First-principles data

Within r2SCAN on r2SCAN+rVV10 geometries, a substrate-free HfO2 film 5 cation layers thick, cut parallel to the (-111) plane of the monoclinic P21/c crystal (1 added O (peroxo) per side per 44 Å² cell) (remark: not checked against measurements) is found to have a specific surface energy (mean of both faces, relative to the crystal and free O2 at 0 K) of 1.4 J/m^2, a ΔE vs. bulk m-phase (P21/c) and free O2 at 0 K of 371.6 meV per cation, an energy change on O2 uptake by the bare film to form peroxide, per oxygen atom added (negative if favored) of 0.283 eV and a size of the vacuum-level shift from one face to the other of 0.00 eV.

Within PBEsol on r2SCAN+rVV10 geometries, Be-doped rock-salt MgO (4 Be replacing Mg in 16 formula units) (single quasirandom P1 structure, (001) thin film at a biaxial misfit strain of +2%, pseudocubic lattice parameters a ≤ b) (remark: not checked against measurements) is found to have a mean Born dynamical charge of beryllium in the a direction of 1.82 e, a mean Be BEC along b of 1.84 e, a mean Be Born charge Z* parallel to the c axis of 1.83 e, a mean Born dynamical charge of magnesium in the a direction of 1.99 e, a mean Mg BEC along b of 1.99 e and a mean Mg Born charge Z* parallel to the c axis of 1.97 e.

The reaction O-HfCl3* + H2O + H2O → O-HfCl2(OH)* + HCl + H2O (co-reactant's ligand exchange; following O-H* + HfCl4 → O-HfCl3* + HCl; the grafted Hf is bonded to one O and one OH of the surface) on α-cristobalite SiO2(101) surface with a single-silanol density of 4.9 nm⁻² (1.63 nm² simulation cell) was studied in RPBE//r2SCAN+rVV10 (remark: r2SCAN+rVV10 missed its lab check on barriers; a lower path may exist; the saddle may be that of another motion), where its activation energy from the adsorbed state equals 1.05 eV, its transition state energy with respect to the isolated reactants equals 0.19 eV, its reverse reaction barrier relative to the adsorbed product state equals 0.24 eV and its overall reaction barrier, maximum energy rise from any state to a subsequent state, including product desorption equals 1.09 eV.

splitting of Ti(HCl)(NH)* into Ti(NH)* + HCl* on the mixed nitrogen/titanium-terminated TiN(100) surface was studied in r2SCAN+rVV10//rev-vdW-DF2 (remark: the same calculation in rev-vdW-DF2 missed its lab check; freeing the products takes more than this barrier; only an estimate, as no saddle converged; a reactant or product has no intact minimum; further bonds break past the saddle), where its forward barrier Ea,fwd, referenced to the adsorbed reactant equals 0.34 eV.

the gas-phase DEA reaction RhCl(OH) + e⁻ → Rh(OH)⁻ + Cl was studied in B2GP-PLYP-D3(BJ)//ωB97X-D3(BJ) (remark: not checked against measurements; a ground state's spin is unsure), where its thermochemical onset at 0 K equals 2.50 eV.

An O atom (bonded to 3 In and 1 Ga; 3.75 Å from the defect) at interstitial H (charge -1; as a hydroxyl; nearest metals Zn at 2.4 Å, Ga at 2.4 Å, Zn at 2.7 Å, In at 3.1 Å and In at 3.3 Å) in non-crystalline InGaZnO4 was studied in LAK on r2SCAN geometries (remark: such values missed their lab check; a learned potential made the glass; metals trap two of the electrons, and in HSE06 such forms are almost never as stable as charge +1; includes a lasting rearrangement of the glass), where its C_Q(¹⁷O) equals 4.03 MHz.

polar orthorhombic (Pca21) Hf0.5Zr0.5O2 with Er on 6.25% of the cation sites and compensating vacancies on 1.56% of the O sites ((111) film at +2% biaxial strain, one quasi-random Hf15Zr15Er2O63 cell, single domain, axis 1 the long one and 3 along the polarization as counted from fluorite) was studied in DFT-r2SCAN (remark: not checked against measurements), where its piezoelectric tensor element e33 equals -1.30 C/m2, its piezoelectric tensor element e31 equals -2.66 C/m2, its piezoelectric tensor element e32 equals -1.97 C/m2, its piezoelectric tensor element e15 equals -0.41 C/m2 and its piezoelectric tensor element e24 equals 0.69 C/m2.

Se on C's site in C [Fd-3m] (in its lowest form at each charge) was studied in DFT-HSE06, where its ΔEf (q = +1, EF = E_VBM) at a hydrostatic volume change ΔV/V0 = -1.5% equals 531 meV, its ΔEf (q = +1, EF = E_VBM) at a hydrostatic volume change ΔV/V0 = +1.5% equals -518 meV, its strain-induced change in formation energy of the defect in charge state +1 with the Fermi level at the valence band maximum, most favourable orientation, (001) biaxial strain of -2% equals 1318 meV, its strain-induced change in formation energy of the defect in charge state +1 with the Fermi level at the valence band maximum, most favourable orientation, (001) biaxial strain of +2% equals -1179 meV and its strain-induced shift in formation energy for the lowest-energy defect orientation, uniaxial stress along [110], -1% strain, q = +1, EF = E_VBM equals 294 meV.

the gas-phase dissociation Al(SiMe3)Cl → Al(SiMe3) + Cl was studied in B2GP-PLYP-D3(BJ)//ωB97X-D3(BJ) (remark: not checked against measurements), where its bond dissociation energy (BDE) at 0 K equals 4.03 eV.

Within ωB97M-V//r2SCAN+rVV10, Zr(NMe2)4 adsorbed on Si0.5Ge0.5(100), with OH on each dimer's Si and H on its Ge, on alternate sides of the row (associative (non-dissociative) adsorption at 0.82 nm⁻²) (remark: not checked against measurements; one random arrangement of the alloy; at best metastable, as a reacted form is lower in r2SCAN+rVV10) is found to have a ΔE_ads (negative means binding) of -1.38 eV.

Within DFT-r2SCAN, the (-401) twinning boundary in the β polymorph of Ga2O3 is found to have a minimum Ga-Ga separation of 2.95 angstrom, a minimum Ga–O interatomic distance of 1.80 angstrom and a minimum O-O separation of 2.55 angstrom.

An O atom (bonded to 2 Ga and 1 Zn at 1.85 to 1.94 Å) (the higher in coupling of 2 such) in amorphous In-Ga-Zn-O (In:Ga:Zn = 1:3:2) (defect-free quenched configuration #1) was studied in DFT-r2SCAN (remark: such values missed their lab check; a learned potential made the glass), where its C_Q(¹⁷O) equals 5.88 MHz and its quadrupolar asymmetry parameter ηQ equals 0.19.

Within rev-vdW-DF2//r2SCAN+rVV10, the etch step *NbF3 + *F → NbF4(g) (the Nb is an adatom, and takes F from the terrace) on Nb(110) with 3.3 F per nm² on its terrace (1.23 nm² cell) (remark: not checked against measurements; a higher saddle may lie on the way; the initial surface has a lower form; the open-shell product is less sure) is found to have an overall activation energy with desorption included, taken as the largest climb from any state to a later one of 3.20 eV.

Within PW6B95-D3(BJ)//ωB97X-D3(BJ), gas-phase SiH4 activation by Co(CH2CHCH2)(CO)2 through oxidative addition to yield CoH(CH2CHCH2)(SiH3)(CO)2 (remark: the same calculation in ωB97M-V missed its lab check on transition metals' reaction enthalpies; the bond is only partly broken in the product) is found to have a ΔH_rxn at 298 K of -17.1 kJ mol⁻¹.

Within HSE06 on r2SCAN+rVV10 geometries, the 180° DW on (21-30) in wurtzite-type GaN (array of kinks spaced 2.5 cells apart on an IDB*, wall moves as the kinks move, +3% equibiaxial strain in the (0001) plane) (remark: not checked against measurements) is found to have a domain wall formation energy (DWE) of 295 mJ/m² and a domain-wall sideways-motion barrier per unit area (entire wall advancing one step) of 169.2 mJ/m².

Within r2SCAN+rVV10, a free-standing (100) slab of tetragonal (P42/nmc) Hf0.5Zr0.5O2 with 8 cation layers (indexing cell 3.6 × 3.6 × 5.2 Å, alternate-plane Hf/Zr order, substitution per face: 3 NH for O per 37 Å²) (remark: not checked against measurements; it may have no barrier to the lower form; sensitive to the arrangement of H; only metastable) is found to have a size of the vacuum-level shift from one face to the other of 0.00 eV.